{"formula": "cubic Ba1 Mg3 Se4", "sg": "Pm-3m, No. 221", "xc": "PBEsol", "birefringence (extraordinary less ordinary index)": 0.000}
{"formula": "rhombohedral K1 Li6 O6 P1", "sg": "R-3m, No. 166", "xc": "PBEsol", "birefringence (extraordinary less ordinary index)": 0.004}
{"formula": "trigonal As1 B6 N5", "sg": "P31m, No. 157", "xc": "PBEsol", "birefringence (extraordinary less ordinary index)": 0.056}
{"formula": "cubic Co1 Nb1 Si1", "sg": "F-43m, No. 216", "xc": "EV93", "birefringence (extraordinary less ordinary index)": 0.000}
{"formula": "cubic As1 Au3", "sg": "Pm-3m, No. 221", "xc": "r2SCAN+D3(BJ)", "birefringence (extraordinary less ordinary index)": 0.000}
{"formula": "Sc5AgSe8", "sg": "F-43m", "xc": "PBEsol", "birefringence (extraordinary less ordinary index)": 0.000}
{"formula": "tetragonal B1 K1 Li2 N2", "sg": "I4/mmm, No. 139", "xc": "PBEsol", "birefringence (extraordinary less ordinary index)": 0.223}
{"formula": "rhombohedral Ge1 Mg3 N3", "sg": "R-3, No. 148", "xc": "PBEsol", "birefringence (extraordinary less ordinary index)": 0.064}
{"formula": "tetragonal Ca3 In2 O6", "sg": "I4/mmm, No. 139", "xc": "PBEsol", "remark": "doubtful: two programs disagree under PBEsol", "birefringence (extraordinary less ordinary index)": -0.066}
{"formula": "rhombohedral Li3 Nb1 S3 Te1", "sg": "R3m, No. 160", "case": "+2% isotropic strain within the (0001) plane", "xc": "r²SCAN", "remark": "doubtful: two programs disagree under PBEsol", "birefringence (extraordinary less ordinary index)": 0.092}
{"formula": "tetragonal S8 Si3 Sn1", "sg": "P-4, No. 81", "xc": "PBEsol", "birefringence (extraordinary less ordinary index)": 0.070}
{"formula": "tetragonal Ca4 Ge1 S5", "sg": "I4, No. 79", "xc": "PBEsol", "birefringence (extraordinary less ordinary index)": 0.104}
{"formula": "tetragonal Ge2 Hf1 N4", "sg": "I-42d, No. 122", "xc": "PBEsol", "remark": "doubtful: two programs disagree under PBEsol", "birefringence (extraordinary less ordinary index)": -0.069}
{"formula": "tetragonal Mg3 Se5 Zn2", "sg": "I-4m2, No. 119", "xc": "r²SCAN", "remark": "doubtful: two programs disagree under PBEsol", "birefringence (extraordinary less ordinary index)": -0.033}
{"formula": "BaSrInAsO6", "sg": "F-43m", "xc": "r2SCAN+D3(BJ)-ATM", "birefringence (extraordinary less ordinary index)": 0.000}
{"formula": "CsScS2O8", "sg": "P-3m1", "case": "on the lattice of RbScS2O8", "xc": "PBEsol", "remark": "doubtful: two programs disagree under PBEsol", "birefringence (extraordinary less ordinary index)": -0.044}
{"formula": "rhombohedral Ge1 Mg2 O6 Sn1", "sg": "R3, No. 146", "xc": "PBEsol", "birefringence (extraordinary less ordinary index)": -0.101}
{"formula": "Ca2ZnO3", "sg": "P-3m1", "xc": "r²SCAN", "remark": "doubtful: two programs disagree under PBEsol", "birefringence (extraordinary less ordinary index)": -0.041}
{"formula": "SnS2", "sg": "Fd-3m", "xc": "LDA", "birefringence (extraordinary less ordinary index)": 0.000, "observed": "SnS2 (CdI2 type, P-3m1): size of the birefringence 0.69 (single crystal, at 690 nm)"}
{"formula": "Zn2InGa3O8", "sg": "R-3m", "xc": "PBEsol", "remark": "doubtful: two programs disagree under PBEsol", "birefringence (extraordinary less ordinary index)": 0.035}
{"formula": "KNa7Se4", "sg": "P-43m", "xc": "PBEsol", "birefringence (extraordinary less ordinary index)": 0.000}
{"formula": "Al5P3As2", "sg": "R3m", "xc": "PBEsol", "birefringence (extraordinary less ordinary index)": 0.000}
{"formula": "NaO", "sg": "P-6m2", "xc": "r²SCAN", "remark": "doubtful: two programs disagree under PBEsol", "birefringence (extraordinary less ordinary index)": 0.163}
{"formula": "NaLi2VO4", "sg": "I-42m", "xc": "r²SCAN", "remark": "doubtful: two programs disagree under PBEsol", "birefringence (extraordinary less ordinary index)": 0.031}
{"formula": "Li7O2I3", "sg": "I4/mmm", "xc": "r2SCAN+D4", "remark": "doubtful", "birefringence (extraordinary less ordinary index)": -0.018}